Q: What does r2SCAN+SOC give for the (110) surface of BaGeP2 in I-42d (15.2 Å film) (remark: doubtful: it includes the strain energy of another functional's geometry)?
A: The surface energy σ is 0.49 J m⁻².

Task: estimate the HSE06 result for Cd substituting for Ga (4-fold site) in Ga2Al4N3P3 in Cm (1 in 4).
Answer: theoretical largest energy gap near the Fermi level 0.416 eV and theoretical energy gap between occupied and unoccupied states 0.000 eV